DFT results

## methylated amorphous SiO2 (a model of SiOCH), with 2.8 Si-CH3 and 1.4 OH per nm², reaction O-H* + Mo(NtBu)2(NMe2)2 → O-Mo(NtBu)(NHtBu)(NMe2)2* (Mo(NtBu)2(NMe2)2 = bis(tert-butylimido)bis(dimethylamido)molybdenum), 1.45 nm² cell, gas at 10 Pa
transition-state theory on rev-vdW-DF2//r²SCAN+rVV10 results
remark: this method missed its lab check on sticking probabilities; one patch of a glass that a learned potential made; the product can fall back, so it assumes a further step that takes 1 s; the slab may have a lower form; with estimated vibrations
base-10 logarithm of the per-site net rate in s⁻¹ at 150 °C, assuming no competing reactions: -4.1
base-10 logarithm of the per-site net rate in s⁻¹ at 250 °C, assuming no competing reactions: -6.6
base-10 logarithm of the per-site net rate in s⁻¹ at 350 °C, assuming no competing reactions: -8.4
base-10 logarithm of the per-site net rate in s⁻¹ at 450 °C, assuming no competing reactions: -9.6